Calculated properties

When HfRh6Ga [P4/mmm, No. 123] is calculated with r²SCAN, the ρab (phonon-limited, 300 K) is 25.92 micro-ohm cm, the phonon-induced electrical resistivity in the c direction at 300 K is 24.61 micro-ohm cm, the electron-phonon coupling constant λ is 0.384 and the electron MFP at 300 K is 4.681 nm. We ran PBEsol on Hf2TiCN2 [I4/mmm, No. 139] and found that its ρab (phonon-limited, 300 K) is 10.14 micro-ohm cm, its phonon-induced electrical resistivity in the c direction at 300 K is 27.46 micro-ohm cm, its electron-phonon coupling constant λ is 0.419 and its electron MFP at 300 K is 8.174 nm. We ran PBEsol on LuZrPSe [R3m, No. 160] (keeping the ScZrPSe lattice) and found that its ρab (phonon-limited, 300 K) is 31.16 micro-ohm cm, its phonon-induced electrical resistivity in the c direction at 300 K is 71.70 micro-ohm cm, its electron-phonon coupling constant λ is 0.194 and its electron MFP at 300 K is 10.66 nm. We ran r²SCAN on TaAu3 [P4/mmm, No. 123] and found that its ρab (phonon-limited, 300 K) is 10.36 micro-ohm cm, its phonon-induced electrical resistivity in the c direction at 300 K is 18.14 micro-ohm cm, its electron-phonon coupling constant λ is 0.403 and its electron MFP at 300 K is 8.576 nm. We ran r²SCAN on Ti2ZnSn [P4/mmm, No. 123] and found that its ρab (phonon-limited, 300 K) is 33.13 micro-ohm cm, its phonon-induced electrical resistivity in the c direction at 300 K is 53.98 micro-ohm cm, its electron-phonon coupling constant λ is 0.445 and its electron MFP at 300 K is 3.438 nm. When Hf2LiIn [P4/mmm] is calculated with r²SCAN, the ρab (phonon-limited, 300 K) is 31.97 micro-ohm cm, the phonon-induced electrical resistivity in the c direction at 300 K is 30.39 micro-ohm cm, the electron-phonon coupling constant λ is 0.214 and the electron MFP at 300 K is 8.104 nm. We ran r²SCAN on RuCoNiAl3 [P4mm] (+1% biaxial strain in the (001) plane) and found that its ρab (phonon-limited, 300 K) is 8.953 micro-ohm cm, its phonon-induced electrical resistivity in the c direction at 300 K is 9.603 micro-ohm cm, its electron-phonon coupling constant λ is 0.147 and its electron MFP at 300 K is 23.34 nm. We ran r²SCAN on MoSn2 [I4/mcm] and found that its ρab (phonon-limited, 300 K) is 21.82 micro-ohm cm, its phonon-induced electrical resistivity in the c direction at 300 K is 30.91 micro-ohm cm, its electron-phonon coupling constant λ is 0.182 and its electron MFP at 300 K is 12.37 nm. When ordered Ta0.5Nb0.5Pd [P4/mmm, No. 123] is calculated with r²SCAN, the ρab (phonon-limited, 300 K) is 17.38 micro-ohm cm, the phonon-induced electrical resistivity in the c direction at 300 K is 13.32 micro-ohm cm, the electron-phonon coupling constant λ is 0.548 and the electron MFP at 300 K is 5.287 nm. When Ti2W7 [P-3m1, No. 164] is calculated with r²SCAN, the ρab (phonon-limited, 300 K) is 8.777 micro-ohm cm, the phonon-induced electrical resistivity in the c direction at 300 K is 13.16 micro-ohm cm, the electron-phonon coupling constant λ is 0.338 and the electron MFP at 300 K is 9.622 nm. When LuY4 [I4/m, No. 87] (keeping the LaY4 lattice) is calculated with r²SCAN, the ρab (phonon-limited, 300 K) is 84.33 micro-ohm cm, the phonon-induced electrical resistivity in the c direction at 300 K is 69.28 micro-ohm cm, the electron-phonon coupling constant λ is 0.762 and the electron MFP at 300 K is 1.740 nm. We ran r²SCAN on ScCoNiB2 [I-4m2] and found that its ρab (phonon-limited, 300 K) is 12.79 micro-ohm cm, its phonon-induced electrical resistivity in the c direction at 300 K is 6.609 micro-ohm cm, its electron-phonon coupling constant λ is 0.276 and its electron MFP at 300 K is 11.19 nm. When ZrV [P4/nmm, No. 129] is calculated with r²SCAN, the ρab (phonon-limited, 300 K) is 35.92 micro-ohm cm, the phonon-induced electrical resistivity in the c direction at 300 K is 89.86 micro-ohm cm, the electron-phonon coupling constant λ is 0.654 and the electron MFP at 300 K is 2.693 nm. When CoCuAl4 [R-3m, No. 166] (keeping the PtCuAl4 lattice) is calculated with r²SCAN, the ρab (phonon-limited, 300 K) is 10.69 micro-ohm cm, the phonon-induced electrical resistivity in the c direction at 300 K is 16.67 micro-ohm cm, the electron-phonon coupling constant λ is 0.401 and the electron MFP at 300 K is 9.070 nm. When Y4PdZn2Al [R-3m, No. 166] is calculated with r²SCAN, the ρab (phonon-limited, 300 K) is 41.19 micro-ohm cm, the phonon-induced electrical resistivity in the c direction at 300 K is 45.72 micro-ohm cm, the electron-phonon coupling constant λ is 0.395 and the electron MFP at 300 K is 4.779 nm. We ran r²SCAN on LaRuGe [P4/nmm] and found that its ρab (phonon-limited, 300 K) is 81.99 micro-ohm cm, its phonon-induced electrical resistivity in the c direction at 300 K is 57.11 micro-ohm cm, its electron-phonon coupling constant λ is 0.602 and its electron MFP at 300 K is 2.325 nm. We ran PBEsol on MoB3 [R-3m, No. 166] and found that its ρab (phonon-limited, 300 K) is 18.47 micro-ohm cm, its phonon-induced electrical resistivity in the c direction at 300 K is 19.32 micro-ohm cm, its electron-phonon coupling constant λ is 0.225 and its electron MFP at 300 K is 18.42 nm. We ran r²SCAN on OsB [P-6m2, No. 187] and found that its ρab (phonon-limited, 300 K) is 6.371 micro-ohm cm, its phonon-induced electrical resistivity in the c direction at 300 K is 13.55 micro-ohm cm, its electron-phonon coupling constant λ is 0.299 and its electron MFP at 300 K is 13.83 nm. When Ir2PdSi2 [P4/mbm] is calculated with r²SCAN, the ρab (phonon-limited, 300 K) is 25.96 micro-ohm cm, the phonon-induced electrical resistivity in the c direction at 300 K is 15.68 micro-ohm cm, the electron-phonon coupling constant λ is 0.449 and the electron MFP at 300 K is 7.658 nm. We ran r²SCAN on ordered Cu3Al0.5Ga0.5 [P-6m2, No. 187] and found that its ρab (phonon-limited, 300 K) is 5.447 micro-ohm cm, its phonon-induced electrical resistivity in the c direction at 300 K is 3.746 micro-ohm cm, its electron-phonon coupling constant λ is 0.285 and its electron MFP at 300 K is 18.21 nm. When Mo [Im-3m, No. 229] (-1.5% [001] uniaxial strain) is calculated with PBEsol, the ρab (phonon-limited, 300 K) is 5.209 micro-ohm cm, the phonon-induced electrical resistivity in the c direction at 300 K is 5.127 micro-ohm cm, the electron-phonon coupling constant λ is 0.427 and the electron MFP at 300 K is 12.82 nm. In experiments on Mo (bcc, Im-3m), the electron–phonon coupling constant is 0.41 (by McMillan's formula, Coulomb pseudopotential taken as 0.13). In experiments on unstrained Mo (Im-3m), the resistivity is 5.2 μΩ cm (293 K). In experiments on unstrained Mo (bcc, Im-3m), the resistivity is 5 μΩ cm (298 K). When Ru6GeSi2 [P-6] is calculated with r²SCAN, the ρab (phonon-limited, 300 K) is 160.0 micro-ohm cm, the phonon-induced electrical resistivity in the c direction at 300 K is 63.77 micro-ohm cm, the electron-phonon coupling constant λ is 0.564 and the electron MFP at 300 K is 2.277 nm. We ran r²SCAN on Mg2Ge [P4/nmm] and found that its ρab (phonon-limited, 300 K) is 33.40 micro-ohm cm, its phonon-induced electrical resistivity in the c direction at 300 K is 83.79 micro-ohm cm, its electron-phonon coupling constant λ is 0.600 and its electron MFP at 300 K is 5.707 nm. When TiAl4 [R-3m, No. 166] is calculated with r²SCAN, the ρab (phonon-limited, 300 K) is 8.783 micro-ohm cm, the phonon-induced electrical resistivity in the c direction at 300 K is 42.68 micro-ohm cm, the electron-phonon coupling constant λ is 0.499 and the electron MFP at 300 K is 10.72 nm.